Simulation summary

Formula & Symmetry & Method & V/N [A^3/atom] \\
\hline
orthorhombic In$_3$GaPSb$_3$ & Amm2 & r²SCAN & 31.1 \\
rock-salt HfC & Fm-3m & PBE+rVV10L & 12.5 \\
tetragonal InSi$_2$NbO$_8$ & I$\bar{4}$m2 & PBEsol & 10.6 \\
rhombohedral Ag$_2$Ti$_3$TeP$_6$O$_{24}$ & R3 & MACE-MPA-0 (machine-learned potential) & 13.7 \\
CaMgGe & F-43m & SevenNet-l3i5 (machine-learned potential) & 26.2 \\
hexagonal PbSnSb$_2$ & P$\bar{6}$m2 & PBE & 38.3 \\
rhombohedral LaScY$_2$O$_6$ & R3 & PBE & 14.7 \\
orthorhombic TiMo & Cmmm & PBE & 15.9 \\